Calculated properties

Calculations on iron(II,III) oxide (Fe3O4) (space group I41/amd, tetragonal) with r2SCAN yield a density of states within about 0.4 eV of the Fermi level of 0.478 states/eV per atom, a spin polarisation near the Fermi level of -99.90 % and a largest spin moment on one atom of 3.962 μB. In the lab, Fe3O4 (Fd-3m) shows an ordered moment of 3.7 μB (powder, for Fe, 298 K, B (octahedral) site, room temperature uncertain). With r²SCAN+D3(BJ)-ATM, we obtain for CGa6Nb10 (space group P-31m, trigonal) a density of states within about 0.4 eV of the Fermi level of 0.528 states/eV per atom. Calculations on manganese aluminum (MnAl) (space group Pm-3m, cubic) with rSCAN yield a density of states within about 0.4 eV of the Fermi level of 0.514 states/eV per atom, a spin polarisation near the Fermi level of -40.48 % and a largest spin moment on one atom of 3.300 μB. Experimentally, MnAl (τ, P4/mmm) has an ordered moment of 1.94 μB (for Mn). With HSE12s, we obtain for a Cd substitutional on B (next to 4 N) in AsB5N4 (space group Imm2, orthorhombic) (1/25 substitution) a density of states within about 0.4 eV of the Fermi level of 0.031 states/eV per atom. Calculations on Ag4Ge3SnSr2 (space group C222, orthorhombic) with HSE06 yield a density of states within about 0.4 eV of the Fermi level of 0.355 states/eV per atom. Calculations on an Y substitutional on Ru in B3Ru2 (space group P63/mmc, hexagonal) (6.25% Y doping) with r2SCAN yield a density of states within about 0.4 eV of the Fermi level of 0.236 states/eV per atom. Calculations on Al2Co3Pt2Ti3 (space group C2/m, monoclinic) with r2SCAN yield a density of states within about 0.4 eV of the Fermi level of 0.583 states/eV per atom, a spin polarisation near the Fermi level of 29.68 % and a largest spin moment on one atom of 1.600 μB. With r²SCAN+SOC, we obtain for GaGePt (space group F-43m, cubic) a density of states within about 0.4 eV of the Fermi level of 0.293 states/eV per atom. With BEEF-vdW, we obtain for Al3Co4Ga (space group Pmmm, orthorhombic) a density of states within about 0.4 eV of the Fermi level of 0.520 states/eV per atom. With r²SCAN-L, we obtain for a neutral Si-on-Ge antisite defect in C2GeSi3 (space group Pmn21, orthorhombic) (24-atom host supercell) a density of states within about 0.4 eV of the Fermi level of 0.115 states/eV per atom. Calculations on Al5Nb2Ru7 (space group P2/m, monoclinic) with LDA (remark: doubtful: the average over energy may be far from the value at the Fermi level itself, and can even change the other way) yield a density of states within about 0.4 eV of the Fermi level of 0.535 states/eV per atom. With HISS, we obtain for Ti4N2PSb (space group P-6m2) a density of states within about 0.4 eV of the Fermi level of 0.385 states/eV per atom. With HSE06, we obtain for a C substitutional on N (next to 6 Mo) in Mo3N4Ti (space group P63/mmc, hexagonal) (4.17% C doping) a density of states within about 0.4 eV of the Fermi level of 0.373 states/eV per atom. With HISS, we obtain for AlNZr2 (space group R-3m, rhombohedral) a density of states within about 0.4 eV of the Fermi level of 0.315 states/eV per atom. With MS-B86bl, we obtain for a neutral P vacancy (site 2 of 4) in Hf3P4Zr (space group P3m1, trigonal) (32-atom host supercell) a density of states within about 0.4 eV of the Fermi level of 0.330 states/eV per atom. With HSE06, we obtain for SrPd4Al8 (space group C2/m) a density of states within about 0.4 eV of the Fermi level of 0.236 states/eV per atom. Calculations on a Zn substitutional on Mg in GaMgPt2 (space group I4/mmm, tetragonal) (1/8 substitution) with mBEEF yield a density of states within about 0.4 eV of the Fermi level of 0.243 states/eV per atom. With optB88-vdW, we obtain for Co2Fe3Ni3 (space group P3m1, trigonal) a density of states within about 0.4 eV of the Fermi level of 1.288 states/eV per atom, a spin polarisation near the Fermi level of -24.47 % and a largest spin moment on one atom of 2.343 μB. Calculations on Ti3AlB4 (space group Pmmm) with r²SCAN+rVV10 yield a density of states within about 0.4 eV of the Fermi level of 0.415 states/eV per atom. With r2SCAN, we obtain for a vanadium substitutional on W (site 1 of 5) in MoTaW5 (space group Fmm2, orthorhombic) (10% V doping) a density of states within about 0.4 eV of the Fermi level of 0.456 states/eV per atom. Calculations on Na substituting for Ni in NiAl2O4 (space group I41/amd) (1 in 4) with SCAN+rVV10 (remark: doubtful: the cells may be in different spin or electronic states, so their differences needn't come from the stated change) yield a density of states within about 0.4 eV of the Fermi level of 0.180 states/eV per atom. Calculations on AsS5Y6 (space group C2/m, monoclinic) with r2SCAN yield a density of states within about 0.4 eV of the Fermi level of 0.397 states/eV per atom, a shear modulus (Hill average) of 51.63 GPa, a Young's modulus (Hill average) of 131.2 GPa, a Poisson's ratio (Hill average) of 0.271, a longitudinal speed of sound in a polycrystal of 5.789 km/s and a transverse speed of sound in a polycrystal of 3.246 km/s. With SOGGA, we obtain for a neutral N vacancy in Ca3N (space group P63/mcm, hexagonal) (24-atom host supercell) a density of states within about 0.4 eV of the Fermi level of 0.690 states/eV per atom. With MS-PBEl, we obtain for C substituting for N (site 3 of 5) in HfZrTi3N5 (space group R3m) (20% C) a density of states within about 0.4 eV of the Fermi level of 0.342 states/eV per atom.